First-principles data

[transition-state theory on r2SCAN+rVV10] amorphous SiO2 with 4.1 OH per 100 Å² of surface, tetrakis(dimethylamido)hafnium adsorbed on a full inhibitor layer of butylphosphonic acid (bound by BuPO3H2 + OH* → PC4H10O3* + H2O; 3.4 per nm²), lateral cell area 1.45 nm², under 10 Pa of gas (remark: not checked against measurements; one patch of a glass that a learned potential made; the slab has a lower form; with estimated vibrations): log10 of the equilibrium fractional coverage by the intact molecule at 250 °C, ignoring reactions = -9.6